Substitutional Zn on the Ni site in orthorhombic Zr<sub>3</sub>Ni in Cmcm (1 out of 6) was studied in r²SCAN, where its near-Fermi-level density of states (DOS, window half-width ≈ 0.4 eV) equals 1.064 states/eV per atom.
Within LDA, Ge substituting for Ti in 1T-TiSe2 in P-3m1 (1 in 9) is found to have a near-Fermi-level density of states (DOS, window half-width ≈ 0.4 eV) of 0.361 states/eV per atom.
Within MS-PBEl, substitutional Au on the Co site in rhombohedral LaCo in R-3m (1 out of 14) is found to have a near-Fermi-level density of states (DOS, window half-width ≈ 0.4 eV) of 1.327 states/eV per atom.
Within GGA-PBEsol, a neutral Mg vacancy (9-fold site) in Mg4Ga2N in I41/amd (28-atom cell) is found to have a near-Fermi-level density of states (DOS, window half-width ≈ 0.4 eV) of 0.261 states/eV per atom.
trigonal TaCrP in P31m was studied in r²SCAN, where its near-Fermi-level density of states (DOS, window half-width ≈ 0.4 eV) equals 0.655 states/eV per atom.
Substitutional Ta on the Zr site in tetragonal YZr<sub>2</sub>Ga<sub>9</sub> in P4/mmm (1 out of 4) was studied in HSEsol, where its near-Fermi-level density of states (DOS, window half-width ≈ 0.4 eV) equals 0.338 states/eV per atom.
Within GGA-PBEsol, substitutional Na on the Sr site in rhombohedral SrIrRh<sub>2</sub>Ga<sub>4</sub> in R-3m (1 out of 4) is found to have a near-Fermi-level density of states (DOS, window half-width ≈ 0.4 eV) of 0.371 states/eV per atom.
Cd substituting for Mg in SrMgAl4 in P-3m1 (1 in 9) was studied in r²SCAN+rVV10 (remark: doubtful), where its near-Fermi-level density of states (DOS, window half-width ≈ 0.4 eV) equals 0.467 states/eV per atom.